{"formula": "ScGa₂AlN₄", "sg": "P4̄m2", "case": "neutral scandium-site vacancy, relative to the pure elements, supercell of 32 atoms", "xc": "r2SCAN", "energy of formation [eV]": 9.40}
{"formula": "BaCaCdPAs", "sg": "Cmc21", "case": "(100) surface, 4.4 Å film", "xc": "PET-OMAD-S (machine-learned potential)", "specific surface energy [J/m2]": 0.76}
{"formula": "(112̄0) MnFe₂Ni surface", "sg": "P6̄m2", "case": "4.9 Å thick", "xc": "PET-OMat-S (machine-learned potential)", "specific surface energy [J/m2]": 2.53}
{"formula": "FrCrN₂", "sg": "Fd3̄m", "case": "neutral native chromium interstitial, 32-atom host supercell", "xc": "r2SCAN", "remark": "doubtful", "highest spin magnetic moment among all atomic sites [μ_B]": 2.826}
{"formula": "CoNiSi2", "sg": "Pmc21", "case": "(010) surface, 11.5 Å film", "xc": "r2SCAN", "specific surface energy [J/m2]": 3.24}
{"formula": "V₈Ga₄BC₃", "sg": "R3m", "xc": "SevenNet-l3i5 (machine-learned potential)", "ΘD (elastic) [K]": 413.1}
{"formula": "(100) BaPd₂Al surface", "sg": "Pmmn", "case": "8.6 Å thick", "xc": "r2SCAN", "density of electronic states g(E) within roughly 0.2 eV on either side of the Fermi level [states/eV per atom]": 0.440}
{"formula": "Pd₅Al₃", "sg": "Pbam", "xc": "r2SCAN", "density of electronic states g(E) within roughly 0.4 eV on either side of the Fermi level [states/eV per atom]": 0.320}
{"formula": "(110) AgAuSn surface", "sg": "F4̄3m", "case": "6.8 Å thick", "xc": "PBEsol", "density of electronic states g(E) within roughly 0.2 eV on either side of the Fermi level [states/eV per atom]": 0.465}
{"formula": "(0001) AcAt₃ surface", "sg": "P6₃/m", "case": "4.9 Å thick", "xc": "sX-LDA", "E_vac − E_VBM [eV]": 7.27}
{"formula": "(101̄1) Sr₂P surface", "sg": "R3̄m", "case": "11.2 Å thick", "xc": "optB88-vdW", "WF [eV]": 2.45}
{"formula": "(001) MgY₆Ru₅ surface", "sg": "Immm", "case": "7.2 Å thick", "xc": "HSE06", "WF [eV]": 3.63}
{"formula": "Sc3MnS6", "sg": "R3", "case": "Ti substituting for Sc (site 1 of 3), 1 in 9", "xc": "r2SCAN", "a [Å]": 6.345, "c-axis lattice parameter [Å]": 17.40, "mean distance between the dopant and its 6 nearest neighbours [Å]": 2.457, "atomic volume change ΔΩ/Ω0 [%]": -0.697}
{"formula": "Ru7Co3", "sg": "P-6m2", "case": "Mn substituting for Co (site 1 of 2), 16.7% Mn", "xc": "GAM", "remark": "doubtful", "net spin magnetisation per cell [μ_B]": 10.52}
{"formula": "MgFeF4", "sg": "C2/c", "case": "Cl substituting for F (next to 1 Fe and 2 Mg), 1 in 16", "xc": "HSE06", "remark": "doubtful", "calculated largest gap near EF [eV]": 3.927}
{"formula": "BeCd₄Se₄S", "sg": "I4̄", "xc": "PBEsol", "bulk elastic modulus [GPa]": 58}
{"formula": "(101) VMn₅Ga₄ surface", "sg": "P4/mmm", "case": "11.1 Å thick", "xc": "r2SCAN", "remark": "doubtful", "density of electronic states g(E) within roughly 0.2 eV on either side of the Fermi level [states/eV per atom]": 0.587, "spin polarization around the Fermi energy [%]": -11.73, "highest spin magnetic moment among all atomic sites [μ_B]": 3.931}
{"formula": "(101̄0) V₂ZnN surface", "sg": "P6₃/mmc", "case": "9.9 Å thick", "xc": "r2SCAN", "specific surface energy [J/m2]": 2.61}
{"formula": "(010) LiFePb₂O₆ surface", "sg": "C2/c", "case": "7.9 Å thick", "xc": "r2SCAN", "remark": "not the ground state", "WF [eV]": 5.22}
{"formula": "NiGeO3", "sg": "R-3", "case": "(11-20) surface, 9.9 Å film", "xc": "PBEsol", "highest spin magnetic moment among all atomic sites [μ_B]": 1.575}
{"formula": "CrRh2Co", "sg": "I4/mmm", "xc": "PBEsol", "remark": "doubtful", "average volume per atom [A^3/atom]": 12.3}
{"formula": "AlB2-type CrB₂", "case": "beryllium substitutional on chromium, 1/8 substitution", "xc": "PBEsol", "remark": "doubtful", "density of electronic states g(E) within roughly 0.4 eV on either side of the Fermi level [states/eV per atom]": 0.607, "spin polarization around the Fermi energy [%]": 11.70, "net spin magnetisation per cell [μ_B]": 0.561, "highest spin magnetic moment among all atomic sites [μ_B]": 1.051}
{"formula": "(101̄1) Fe₅Co₂ surface", "sg": "R3̄m", "case": "10.1 Å thick", "xc": "r2SCAN", "remark": "doubtful: it includes the strain energy of another functional's geometry", "specific surface energy [J/m2]": 3.04}
{"formula": "Sc2MnRh3", "sg": "Cmmm", "case": "(010) surface, 19.7 Å film", "xc": "r2SCAN", "WF [eV]": 4.02}
{"formula": "Zr₃MoSi₂", "sg": "Pmc2₁", "case": "neutral silicon-site vacancy (9-fold site), 24-atom host supercell", "xc": "v2-sregTM", "density of electronic states g(E) within roughly 0.4 eV on either side of the Fermi level [states/eV per atom]": 0.827}
{"formula": "Nb₄W₃", "case": "(0001)-oriented film, t_film ≈ 13 Å, surface ∥ parent {111}_cubic, outermost W → V", "xc": "mBEEF", "calculated bandgap [eV]": 0.00}
{"formula": "MoBiO4", "sg": "Pnc2", "xc": "v2-sregTM", "remark": "doubtful: the average over energy may be far from the value at the Fermi level itself, and can even change the other way", "density of electronic states g(E) within roughly 0.4 eV on either side of the Fermi level [states/eV per atom]": 0.200}
{"formula": "(010) Ba₂HgO₂Br₂ surface", "sg": "C2/m", "case": "6.4 Å thick", "xc": "HSE06", "electron affinity (EA) [eV]": 1.58}
{"formula": "Ta2O5", "sg": "Cmmm", "case": "neutral O interstitial, 28-atom cell, Ta-rich", "xc": "PET-OMAD-S (machine-learned potential)", "energy of formation [eV]": 4.69}
{"formula": "Sc₆WSb₂", "sg": "P31m", "case": "neutral antimony antisite on the scandium site (12-fold site), 27-atom host supercell", "xc": "HSE06", "calculated gap between the highest occupied and lowest unoccupied levels [eV]": 0.000}
{"formula": "Pt5Al", "sg": "C2/m", "xc": "PBEsol", "ΔEf [eV/atom]": -0.43}
{"formula": "β-MoGe₂", "sg": "I4/mmm", "case": "gold substitutional on molybdenum, 1/16 substitution", "xc": "r2SCAN+SOC", "remark": "doubtful: it includes the strain energy of another functional's geometry", "energy of substitution [eV]": 2.75}